Simulation summary

- trigonal Mg2B [P-3m1]: r²SCAN formation energy -0.07 eV/atom
- tetragonal SnI2 [P42/mnm]: r²SCAN formation energy -0.50 eV/atom; vs lab value: SnI2 (C2/m): formation enthalpy = -143.5 kJ/mol (298 K)
- tetragonal Sc4O5 [I4/m]: PBEsol formation energy -3.34 eV/atom
- K4Hf2(O2)F10 [C2/m]: r²SCAN+rVV10 formation energy -3.43 eV/atom
- Cs3Ga2(AsO4)3 [Cmc21]: r²SCAN formation energy -1.80 eV/atom
- trigonal TiTa10Nb3C7 [P3m1]: r²SCAN formation energy -0.66 eV/atom
- Pt2S5 [Pmmm]: r²SCAN+rVV10 formation energy -0.07 eV/atom
- trigonal Na2TlBi3 [P-3m1]: r²SCAN+rVV10 formation energy -0.16 eV/atom
- cubic Cu3MoO6 [Ia-3]: r²SCAN+U formation energy -1.17 eV/atom
- NaLaAl4Si4 [P-3m1]: PBEsol formation energy -0.20 eV/atom
- triclinic La2W2O9: r²SCAN formation energy -3.03 eV/atom; vs lab value: formation enthalpy = -3707 kJ/mol, or -2.955 eV/atom
- AgSi4As3 [P-43m]: r²SCAN formation energy 0.24 eV/atom